Simulation summary

DFT-LDA run on intermetallic Ag₂AuSn [Fm3̄m] finished: density of states within about 0.2 eV of the Fermi level = 0.294 states/eV per atom, mean Fermi velocity = 10.79 10⁵ m/s
GGA-PBEsol run on SnPb₄Se₅ (tin lead selenide) [I4̄m2] finished: density of states within about 0.2 eV of the Fermi level = 0.235 states/eV per atom
GGA-PBE run on AgSn [R-3m], on the lattice of AgAl finished: density of states within about 0.2 eV of the Fermi level = 0.303 states/eV per atom
LDA (VWN) run on TaSnPtS₆ (tantalum tin platinum sulfide) [P3m1] finished: density of states within about 0.2 eV of the Fermi level = 0.239 states/eV per atom
optB86b-vdW run on V2W3C2N3 [Pm] finished: density of states within about 0.2 eV of the Fermi level = 0.193 states/eV per atom
RPBE run on Nb4IrCu3 [P4/mmm] finished: density of states within about 0.2 eV of the Fermi level = 0.790 states/eV per atom
GGA-PBEsol run on intermetallic MnFe₃ [P4/mmm] finished: density of states within about 0.2 eV of the Fermi level = 1.033 states/eV per atom, mean Fermi velocity = 2.451 10⁵ m/s, spin polarisation near the Fermi level = 43.34 %, largest spin moment on one atom = 2.255 μB, Drude plasma energy (mean over directions) = 5.208 eV, Drude plasma energy (in the basal plane) = 5.274 eV
MS2 run on L12 Ni₃Ge, lattice fixed to that of Ni₃Mn (remark: doubtful) finished: density of states within about 0.2 eV of the Fermi level = 0.509 states/eV per atom, spin polarisation near the Fermi level = -43.71 %
GGA-PBEsol run on C15 CaAl₂ finished: density of states within about 0.2 eV of the Fermi level = 0.474 states/eV per atom
WC run on copper(I) gallium oxide [R3m], at 1.5 GPa finished: density of states within about 0.2 eV of the Fermi level = 0.350 states/eV per atom, mean Fermi velocity = 1.840 10⁵ m/s
r²SCAN run on ReC₂ (rhenium carbide) [P6₃/mmc], lattice fixed to that of ReB₂ finished: density of states within about 0.2 eV of the Fermi level = 0.542 states/eV per atom
DFT-LDA run on intermetallic RuIr₅ [C2/m], -3.6% [001] uniaxial strain finished: density of states within about 0.2 eV of the Fermi level = 0.810 states/eV per atom, energy relative to the unstrained cell = 39.84 meV/atom, uniaxial stress, positive in tension = -26.32 GPa
GGA-PBEsol run on intermetallic TaNbAl₆ [C2/m], at 2 GPa finished: density of states within about 0.2 eV of the Fermi level = 0.133 states/eV per atom
rev-vdW-DF2 run on TeCrO₆ [Amm2], lattice fixed to that of WCrO₆ (remark: doubtful) finished: density of states within about 0.2 eV of the Fermi level = 0.178 states/eV per atom
GGA-PBE run on Ti₂BiAlO₆ (titanium bismuth aluminum oxide) [P4/mmm], at 10 GPa finished: density of states within about 0.2 eV of the Fermi level = 0.087 states/eV per atom
DFT-LDA run on AlGa3Bi4 [P-43m] finished: density of states within about 0.2 eV of the Fermi level = 0.091 states/eV per atom
GGA-PBE run on NiPdAs [P-62m] finished: density of states within about 0.2 eV of the Fermi level = 0.649 states/eV per atom
GGA-PBE run on NbWS2Te2 [P3m1] finished: density of states within about 0.2 eV of the Fermi level = 0.630 states/eV per atom
vdW-DF-C09 run on TaNb₂B₂ (tantalum niobium boride) [P4/mbm], (001)-plane biaxial strain: +4.5%, cell clamped out of plane finished: density of states within about 0.2 eV of the Fermi level = 0.336 states/eV per atom
SCAN run on intermetallic Ru₂Ni [P4/nmm] finished: density of states within about 0.2 eV of the Fermi level = 1.238 states/eV per atom
PBE+D3(BJ) run on Ge₃C [P3m1] finished: density of states within about 0.2 eV of the Fermi level = 0.090 states/eV per atom, shear modulus (Hill average) = 55.39 GPa, Young's modulus (Hill average) = 135.8 GPa, elastic constant C11 = 144.2 GPa, elastic constant C12 = 46.94 GPa, elastic constant C13 = 36.20 GPa
rSCAN run on VHfCN [R3m] finished: density of states within about 0.2 eV of the Fermi level = 0.449 states/eV per atom, mean Fermi velocity = 3.989 10⁵ m/s
GGA-PBE run on GeInSbTe₄ [I4̄m2] (remark: doubtful) finished: density of states within about 0.2 eV of the Fermi level = 0.321 states/eV per atom
PBE+D3(BJ) run on Zn₂AsBr [R3̄m] finished: density of states within about 0.2 eV of the Fermi level = 0.190 states/eV per atom, mean Fermi velocity = 7.229 10⁵ m/s
RPBE run on IrPdNi₂Si₄ (iridium palladium nickel silicide) [Pm] finished: density of states within about 0.2 eV of the Fermi level = 0.262 states/eV per atom
optB88-vdW run on intermetallic NbAg [P4/mmm] finished: density of states within about 0.2 eV of the Fermi level = 0.936 states/eV per atom, mean Fermi velocity = 5.466 10⁵ m/s
GGA-PBE run on Ta₂NbN₃ (tantalum niobium nitride) [P6̄], lattice fixed to that of Ta₂VN₃ finished: density of states within about 0.2 eV of the Fermi level = 0.091 states/eV per atom
vdW-DF-C09 run on PtNiGeSi [Pmc2₁], under biaxial strain of +1% in the (001) plane finished: density of states within about 0.2 eV of the Fermi level = 0.267 states/eV per atom
DFT-LDA run on Ni₃Sb (nickel antimonide) [P6₃/mmc] finished: density of states within about 0.2 eV of the Fermi level = 0.834 states/eV per atom
MS2 run on IrNiGeSi [Pm] finished: density of states within about 0.2 eV of the Fermi level = 0.347 states/eV per atom
PBE+D3(BJ) run on Ga₂Al₂N₃As [P3m1], shear strain of +1.2% between the [0001] and [11̄00] directions (remark: doubtful: the average over energy may be far from the value at the Fermi level itself, and can even change the other way) finished: density of states within about 0.2 eV of the Fermi level = 0.112 states/eV per atom
GGA-PBEsol run on Pd₄GeSi [C2/m], under biaxial strain of -1.2% in the (001) plane finished: density of states within about 0.2 eV of the Fermi level = 0.364 states/eV per atom, energy relative to the unstrained cell = 3.072 meV/atom, mean in-plane stress, positive in tension = -2.525 GPa